DFT results

RbSrTiBr$_{6}$ (space group Cc)
functional: r2SCAN+U+rVV10
effective density of states in the valence band at room temperature: 2.5e+20 per cm³
splitting between the top valence band and the next same-spin band: 0.00 eV
separation of the valence-band edges of the two spin channels: 1.07 eV